Simulation summary

r²SCAN gives Ba4Ga6O13 (I-43m) a density of 4.52 g/cm³, an energy above competing phases of 67 meV/atom and a cohesive energy of 5.14 eV/atom.
r²SCAN predicts that Tl4P2O7 (P-3) (no spin) has a density of 7.49 g/cm³ and a cohesive energy of 4.48 eV/atom. Experimentally, Tl4P2O7 (monoclinic) has a density of 6.786 g/cm³ (293 K).